Computed values

HSE06 gives an Al–Zr defect pair (AlSi–ZrSi) in alpha-quartz SiO2 (P3221, no. 154) (charge 0, spin 1/2, about C1 symmetry, nucleus: Si with 4 O at 1.60 to 1.62 Å, 4.78 Å from the atom with the most spin) (remark: HSE06, which gave the structure, may spread the hole too far; the isotropic part lacks core polarization) an isotropic ²⁹Si hyperfine coupling a of 0.64 MHz and an axial ²⁹Si hyperfine coupling b (A∥ = a + 2b) of -0.12 MHz.
DD-PBE0 on HSE06 geometries predicts that an Au–Cr defect pair (Au_Si–Cr_i) in diamond cubic Si (charge -1, spin 2, about Cs symmetry, nucleus: Si with 4 Si at 2.32 to 2.36 Å, 4.83 Å from the atom with the most spin) (remark: sensitive to the k-mesh; the isotropic part lacks core polarization) has an isotropic ²⁹Si hyperfine coupling a of -16.4 MHz and an axial ²⁹Si hyperfine coupling b (A∥ = a + 2b) of -0.89 MHz.
HSE06 gives Ga at the Si position (GaSi) in 3C-SiC (F-43m, no. 216) (3C polytype, charge 0, spin 1/2, about C3v symmetry, nucleus: Si with 4 C at 1.86 to 1.90 Å, 1.86 Å from the atom with the most spin, mean of 3 alike) (remark: the isotropic part lacks core polarization) an isotropic ²⁹Si hyperfine coupling a of 21.9 MHz and an axial ²⁹Si hyperfine coupling b (A∥ = a + 2b) of -0.79 MHz.
DD-PBE0 on HSE06 geometries predicts that Pd at the Si position (PdSi) in β-Si3N4 (charge -2, spin 1, about Cs symmetry, nucleus: Si with 4 N at 1.64 to 1.77 Å, 2.95 Å from the atom with the most spin, mean of 2 alike) (remark: the isotropic part lacks core polarization) has an isotropic ²⁹Si hyperfine coupling a of -2.61 MHz and an axial ²⁹Si hyperfine coupling b (A∥ = a + 2b) of -0.54 MHz.